Computed values

revTPSS run on TaNbC2 [P-6] finished: computed bandgap = 0.00 eV
DFT (PBEsol) run on ordered SnS0.5Se0.5 [R-3m] finished: volume per atom = 24.9 Å3/atom
LAK run on B2 PdIn, +3% biaxial strain in the (001) plane (remark: without LO-TO splitting) finished: highest-frequency Γ mode without LO–TO splitting = 120 cm-1
DFT (PBE) run on SnGa2O4 [Ama2] (remark: doubtful: it includes the strain energy of another functional's geometry) finished: formation energy = -1.59 eV/atom
PBE+rVV10L run on SnZn2Te3 [I4/mmm] finished: N(E) within ~0.2 eV of EF = 0.307 states/eV per atom
SevenNet-0 (machine-learned potential) run on scandium lead tin oxide Sc2PbSnO6 [P4/mmm] (remark: without LO-TO splitting) finished: highest-frequency Γ mode without LO–TO splitting = 631 cm-1
DFT (LDA) run on CdGa2As2 [Cmmm] finished: formation energy = 0.10 eV/atom
vdW-DF-cx run on zinc sulfate [F-43m], at 1.5 GPa finished: computed bandgap = 4.44 eV
DFT (PBE) run on CuZr [Cm] finished: volume per atom = 17.6 Å3/atom
PET-OMAD-S+D3(BJ) (machine-learned potential) run on calcium magnesium silicide CaMg7Si4 [P-43m] finished: volume per atom = 21.2 Å3/atom
PBE+U run on SrCr2P2O10 [Fddd] finished: formation energy = -2.61 eV/atom
DFT (PBEsol) run on Li-Co-Sc compound LiCoSc2 [Fm-3m], on the lattice of LiRhSc2 finished: average nearest-neighbor distance = 2.807 angstrom, average distance from the Co site to its 8 nearest neighbors = 2.807 angstrom